Simulation summary

Crystal & Case & Functional & Remark & Result \\
\hline
isolated neutral Tc–Cd atom pair & lowest electronic state found, relative to the separated-atom limit & scalar-relativistic ωB97M-V & not checked against measurements & two-body interaction energy at 1.4 Å separation 42.84 eV; two-body interaction energy at 1.5 Å separation 29.39 eV; two-body interaction energy at 1.6 Å separation 20.05 eV; two-body interaction energy at 1.8 Å separation 8.902 eV; two-body interaction energy at 2 Å separation 3.788 eV; two-body interaction energy at 2.2 Å separation 1.608 eV \\
isolated neutral In–Hf atom pair & lowest electronic state found, relative to the separated-atom limit & scalar-relativistic CCSD(T) & not checked against measurements; lacks spin-orbit coupling, which matters here; less sure, as one determinant describes the pair poorly & two-body interaction energy at 1.8 Å separation 10.29 eV; two-body interaction energy at 2.2 Å separation 0.898 eV \\
isolated neutral Cu–As atom pair & lowest electronic state found, relative to the separated-atom limit & scalar-relativistic PBE0 & not checked against measurements & two-body interaction energy at 0.6 Å separation 833.5 eV; two-body interaction energy at 0.7 Å separation 481.5 eV; two-body interaction energy at 0.8 Å separation 286.4 eV; two-body interaction energy at 0.9 Å separation 167.2 eV; two-body interaction energy at 1 Å separation 98.55 eV; two-body interaction energy at 1.1 Å separation 59.54 eV \\
isolated neutral Li–Pb atom pair & lowest electronic state found, relative to the separated-atom limit & scalar-relativistic ωB97M-V & not checked against measurements & two-body interaction energy at 0.125 Å separation 10062.4 eV; two-body interaction energy at 0.15 Å separation 7138.0 eV; two-body interaction energy at 0.2 Å separation 3974.1 eV; two-body interaction energy at 0.25 Å separation 2465.9 eV; two-body interaction energy at 0.3 Å separation 1637.6 eV; two-body interaction energy at 0.35 Å separation 1127.7 eV \\
isolated neutral Si–P atom pair & lowest electronic state found, relative to the separated-atom limit & scalar-relativistic ωB97M-V & not checked against measurements & two-body interaction energy at 0.4 Å separation 1031.3 eV; two-body interaction energy at 0.45 Å separation 778.9 eV; two-body interaction energy at 0.5 Å separation 573.7 eV; two-body interaction energy at 0.6 Å separation 324.8 eV; two-body interaction energy at 0.7 Å separation 196.4 eV; two-body interaction energy at 0.8 Å separation 125.5 eV \\
isolated neutral Cs–Tl atom pair & lowest electronic state found, relative to the separated-atom limit & scalar-relativistic r2SCAN & not checked against measurements; lacks spin-orbit coupling, which matters here & two-body interaction energy at 2 Å separation 9.341 eV; two-body interaction energy at 2.2 Å separation 4.567 eV; two-body interaction energy at 2.4 Å separation 2.026 eV; two-body interaction energy at 2.6 Å separation 0.676 eV; two-body interaction energy at 2.8 Å separation -0.016 eV; two-body interaction energy at 3 Å separation -0.336 eV \\
isolated neutral He–Co atom pair & lowest electronic state found, relative to the separated-atom limit & scalar-relativistic LDA & not checked against measurements & two-body interaction energy at 0.6 Å separation 65.56 eV; two-body interaction energy at 0.7 Å separation 37.82 eV; two-body interaction energy at 0.8 Å separation 21.73 eV; two-body interaction energy at 0.9 Å separation 12.21 eV; two-body interaction energy at 1 Å separation 6.642 eV; two-body interaction energy at 1.1 Å separation 3.483 eV \\
an isolated pair of neutral Fe and Rh atoms & lowest electronic state found, relative to the separate atoms & scalar-relativistic MP2 & not checked against measurements & two-body interaction energy at 0.7 Å separation 541.8 eV; two-body interaction energy at 0.8 Å separation 305.1 eV; two-body interaction energy at 0.9 Å separation 177.7 eV; two-body interaction energy at 1 Å separation 104.3 eV; two-body interaction energy at 1.1 Å separation 60.11 eV \\
an isolated pair of neutral He and Pb atoms & lowest electronic state found, relative to the separate atoms & scalar-relativistic LDA & not checked against measurements & two-body interaction energy at 0.35 Å separation 762.6 eV; two-body interaction energy at 0.4 Å separation 540.6 eV; two-body interaction energy at 0.45 Å separation 391.7 eV; two-body interaction energy at 0.5 Å separation 289.8 eV \\
an isolated pair of neutral F and Xe atoms & lowest electronic state found, relative to the separate atoms & scalar-relativistic MP2 & not checked against measurements & two-body interaction energy at 1.8 Å separation 1.082 eV; two-body interaction energy at 2 Å separation 0.147 eV; two-body interaction energy at 2.2 Å separation 0.102 eV \\
isolated neutral He–Sr atom pair & lowest electronic state found, relative to the separated-atom limit & scalar-relativistic r2SCAN & not checked against measurements & two-body interaction energy at 1.3 Å separation 8.872 eV; two-body interaction energy at 1.4 Å separation 6.243 eV; two-body interaction energy at 1.5 Å separation 4.399 eV; two-body interaction energy at 1.6 Å separation 3.119 eV; two-body interaction energy at 1.8 Å separation 1.635 eV; two-body interaction energy at 2 Å separation 0.943 eV \\
isolated neutral Ni–In atom pair & lowest electronic state found, relative to the separated-atom limit & scalar-relativistic r2SCAN & not checked against measurements & two-body interaction energy at 0.3 Å separation 8598.9 eV; two-body interaction energy at 0.35 Å separation 5785.3 eV; two-body interaction energy at 0.4 Å separation 4027.8 eV; two-body interaction energy at 0.45 Å separation 2905.6 eV; two-body interaction energy at 0.5 Å separation 2093.2 eV; two-body interaction energy at 0.6 Å separation 1101.4 eV \\
isolated neutral Co–Ir atom pair & lowest electronic state found, relative to the separated-atom limit & scalar-relativistic PBE0 & not checked against measurements & two-body interaction energy at 0.8 Å separation 408.1 eV; two-body interaction energy at 0.9 Å separation 236.4 eV \\
isolated neutral Cd–Cd atom pair & lowest electronic state found, relative to the separated-atom limit & scalar-relativistic r2SCAN & not checked against measurements & two-body interaction energy at 1.4 Å separation 50.12 eV; two-body interaction energy at 1.5 Å separation 33.13 eV; two-body interaction energy at 1.6 Å separation 22.00 eV; two-body interaction energy at 1.8 Å separation 9.717 eV; two-body interaction energy at 2 Å separation 4.329 eV; two-body interaction energy at 2.2 Å separation 1.907 eV \\
an isolated pair of neutral C and Cr atoms & lowest electronic state found, relative to the separate atoms & scalar-relativistic MP2 & not checked against measurements & two-body interaction energy at 0.1 Å separation 10409.8 eV; two-body interaction energy at 0.125 Å separation 7284.7 eV; two-body interaction energy at 0.15 Å separation 5342.0 eV; two-body interaction energy at 0.2 Å separation 3099.7 eV; two-body interaction energy at 0.25 Å separation 1921.1 eV; two-body interaction energy at 0.3 Å separation 1259.7 eV \\
isolated neutral Be–Be atom pair & lowest electronic state found, relative to the separated-atom limit & scalar-relativistic Hartree-Fock & not checked against measurements & two-body interaction energy at 0.05 Å separation 3517.4 eV; two-body interaction energy at 0.07 Å separation 2282.2 eV; two-body interaction energy at 0.1 Å separation 1404.9 eV; two-body interaction energy at 0.125 Å separation 1021.8 eV; two-body interaction energy at 0.15 Å separation 779.5 eV; two-body interaction energy at 0.2 Å separation 493.6 eV \\